Calculated properties

crystal  system  functional  remark  energy change on moving the solute from a substitutional site in bulk CoSi to the most stable segregation site [eV]
Cl substituting for Si at the coincidence interface of B20 CoSi(001) with bcc Ta(110)  area per solute 1.15 nm², surface cell ratio 6:15, relative rotation 1°, residual Ta strain 2.7% / -3.2%  PBEsol  not checked against measurements; an idealized interface, with no sites tried inside the Ta; the interface was relaxed in a higher electronic state  -2.24
Al on the Co site at the coincidence interface between B20 CoSi(001) and O-terminated α-quartz SiO₂(0001)  one solute atom per 1.54 nm², with SiO₂ strained 2.9% and 1.8% to fit a 8:7 surface-cell match at 0° rotation  PBEsol  not checked against measurements; an idealized interface, with no sites tried inside the SiO2; the partner has distorted; the host has moments that may be an artifact; the interface was relaxed in a higher electronic state  -2.96